First-principles data

Formula & Space group & Functional & Result & observed \\
\hline
Y3PaC2H4 & P-3m1 & PBEsol, quasi-harmonic to first order & mean linear thermal expansion at 300 K by PBEsol 6.4 10⁻⁶/K; mean linear thermal expansion from 300 to 1000 K by PBEsol 9.0 10⁻⁶/K; mean Grüneisen parameter at 300 K by PBEsol 1.14 & - \\
Hf3ZrHg5 & I4mm & PBEsol, quasi-harmonic to first order & mean linear thermal expansion at 300 K by PBEsol 12.7 10⁻⁶/K; mean linear thermal expansion from 300 to 1000 K by PBEsol 13.1 10⁻⁶/K; mean Grüneisen parameter at 300 K by PBEsol 2.13; thermal pressure coefficient at 300 K by PBEsol 4.36 MPa/K & - \\
Cr4AlB4 & Immm & PBEsol, quasi-harmonic to first order & mean linear thermal expansion at 300 K by PBEsol 6.1 10⁻⁶/K; mean linear thermal expansion from 300 to 1000 K by PBEsol 7.9 10⁻⁶/K; mean Grüneisen parameter at 300 K by PBEsol 1.48; thermal pressure coefficient at 300 K by PBEsol 4.81 MPa/K & - \\
CaWO4 & I41/a & PBEsol, quasi-harmonic to first order & mean linear thermal expansion at 300 K by PBEsol 13.0 10⁻⁶/K; mean linear thermal expansion from 300 to 1000 K by PBEsol 14.3 10⁻⁶/K; mean Grüneisen parameter at 300 K by PBEsol 1.25; thermal pressure coefficient at 300 K by PBEsol 3.05 MPa/K & linear thermal expansion coefficient 14.1 10⁻⁶/K (scheelite, polycrystal, 298 to 1123 K, dilatometry), Grüneisen parameter 1.248 (tetragonal, 293 K, Hill average of measured adiabatic single-crystal elastic constants) \\
GaAlSb2 & P-4m2 & PBEsol, quasi-harmonic to first order & mean linear thermal expansion at 300 K by PBEsol 5.4 10⁻⁶/K; mean linear thermal expansion from 300 to 1000 K by PBEsol 6.0 10⁻⁶/K; mean Grüneisen parameter at 300 K by PBEsol 0.64; thermal pressure coefficient at 300 K by PBEsol 0.85 MPa/K & - \\
ScZrN2 & R-3m & PBEsol, quasi-harmonic to first order & mean linear thermal expansion at 300 K by PBEsol 6.7 10⁻⁶/K; mean linear thermal expansion from 300 to 1000 K by PBEsol 8.1 10⁻⁶/K; mean Grüneisen parameter at 300 K by PBEsol 1.68; thermal pressure coefficient at 300 K by PBEsol 4.70 MPa/K & - \\
TiMoC2 & P63/mmc & PBEsol, quasi-harmonic to first order & mean linear thermal expansion at 300 K by PBEsol 4.7 10⁻⁶/K; mean linear thermal expansion from 300 to 1000 K by PBEsol 6.1 10⁻⁶/K; mean Grüneisen parameter at 300 K by PBEsol 1.57 & - \\
LaRh5Pd2Ga9 & I4mm & PBEsol, quasi-harmonic to first order & mean linear thermal expansion at 300 K by PBEsol 12.1 10⁻⁶/K; mean linear thermal expansion from 300 to 1000 K by PBEsol 12.6 10⁻⁶/K; mean Grüneisen parameter at 300 K by PBEsol 2.07; thermal pressure coefficient at 300 K by PBEsol 5.38 MPa/K & - \\
yttrium monosilicide & Pnma & PBEsol, quasi-harmonic to first order & mean linear thermal expansion at 300 K by PBEsol 8.1 10⁻⁶/K; mean linear thermal expansion from 300 to 1000 K by PBEsol 8.7 10⁻⁶/K; mean Grüneisen parameter at 300 K by PBEsol 1.14; thermal pressure coefficient at 300 K by PBEsol 1.84 MPa/K & - \\
PaZrTc2 & Fm-3m & PBEsol, quasi-harmonic to first order & mean linear thermal expansion at 300 K by PBEsol 6.4 10⁻⁶/K; mean linear thermal expansion from 300 to 1000 K by PBEsol 6.5 10⁻⁶/K; mean Grüneisen parameter at 300 K by PBEsol 1.52 & - \\
CuSi2P3 & Imm2 & PBEsol, quasi-harmonic to first order & mean linear thermal expansion at 300 K by PBEsol 4.3 10⁻⁶/K; mean linear thermal expansion from 300 to 1000 K by PBEsol 5.4 10⁻⁶/K; mean Grüneisen parameter at 300 K by PBEsol 0.69 & - \\
Mo6Be2C7 & R-3m & PBEsol, quasi-harmonic to first order & mean linear thermal expansion at 300 K by PBEsol 4.2 10⁻⁶/K; mean linear thermal expansion from 300 to 1000 K by PBEsol 5.7 10⁻⁶/K; mean Grüneisen parameter at 300 K by PBEsol 1.47; thermal pressure coefficient at 300 K by PBEsol 4.17 MPa/K & - \\
AuCu3-type YTl3 & Pm-3m & PBEsol, quasi-harmonic to first order & mean linear thermal expansion at 300 K by PBEsol 20.4 10⁻⁶/K; mean Grüneisen parameter at 300 K by PBEsol 2.13; thermal pressure coefficient at 300 K by PBEsol 3.44 MPa/K & - \\
YbPd & Pm-3m & PBEsol, quasi-harmonic to first order & mean linear thermal expansion at 300 K by PBEsol 15.4 10⁻⁶/K; mean linear thermal expansion from 300 to 1000 K by PBEsol 15.8 10⁻⁶/K; mean Grüneisen parameter at 300 K by PBEsol 1.75; thermal pressure coefficient at 300 K by PBEsol 3.72 MPa/K & - \\
Li2Ti3CuBi3 & P6_3/mcm & PBEsol, quasi-harmonic to first order & mean linear thermal expansion at 300 K by PBEsol 16.3 10⁻⁶/K; mean linear thermal expansion from 300 to 1000 K by PBEsol 17.2 10⁻⁶/K; mean Grüneisen parameter at 300 K by PBEsol 1.72; thermal pressure coefficient at 300 K by PBEsol 3.60 MPa/K & - \\
GdMnNiB6 & Imm2 & PBEsol, quasi-harmonic to first order & mean linear thermal expansion at 300 K by PBEsol 6.5 10⁻⁶/K; mean linear thermal expansion from 300 to 1000 K by PBEsol 8.4 10⁻⁶/K; mean Grüneisen parameter at 300 K by PBEsol 1.41; thermal pressure coefficient at 300 K by PBEsol 4.37 MPa/K & - \\